Computed values

HgPbSe2 (R3m), 2D form, 3 layers by r²SCAN+D3(BJ) (remark: doubtful) -> E_vac − E_VBM 6.09 eV
CsSeO4 (I4_1/amd) by DFT-PBE -> near-Fermi-level density of states (DOS, window half-width ≈ 0.4 eV) 0.801 states/eV per atom
ordered InP0.4As0.6 (R3m), (11-20) surface plane, 4.2 Å film by DFT (LDA) (remark: doubtful: it includes the strain energy of another functional's geometry) -> surface formation energy 0.59 J m⁻²
ordered Sn0.2Si0.8C (P3m1), neutral V_Si center (site 1 of 4), 30-atom cell by DFT-PBE (remark: doubtful: the moment doesn't fit the electron count, so bands are partly filled on this k-mesh) -> net spin magnetization integrated over the cell 1.129 μ_B, largest atomic spin magnetic moment 0.177 μ_B
Al5InAs6 (P-3m1), neutral F_i center, 36-atom cell by DFT-PBE -> maximum displacement of a host atom from its unrelaxed position 2.061 angstrom
PdPtTe2 (R3m), neutral Pt-on-Te antisite (next to 3 Pd), 28-atom cell by rev-vdW-DF2 -> near-Fermi-level density of states (DOS, window half-width ≈ 0.4 eV) 0.513 states/eV per atom
Sr2ZrTiO6 (Fm-3m) by LDA+U (remark: doubtful: the cell and its end members may not have kept one structure) -> excess enthalpy over a mechanical mixture of Pm-3m SrTiO3 and Pm-3m SrZrO3 -3.194 meV per atom
ordered Al0.5In0.5GaS3 (R3) by PBE+D3(BJ) -> cell volume per atom 18.8 Å³/atom
Na4TeSeO6 (P3) by DFT (r2SCAN) (remark: doubtful: it includes the strain energy of another functional's geometry) -> formation energy -1.59 eV atom⁻¹
carbon, 2D form by hybrid DFT (HSE06) (remark: doubtful) -> E_vac − EF 4.29 eV
ordered Zr0.5Ti0.5PCl (Pmm2), 2D form, 2 layers by PBE+D3(BJ) -> cleaving energy 0.33 J m⁻²
Fe3PtNi2 (C2/m) by MACE-MPA-0 (machine-learned potential) -> Hill-averaged shear modulus GH 73.45 GPa, modulus of elasticity (Hill average) 194.0 GPa, polycrystalline Poisson's ratio ν (Hill average) 0.321, vL (polycrystal) 5.082 km/s, transverse acoustic velocity vT in polycrystalline form 2.612 km/s, ΘD (elastic) 376.9 K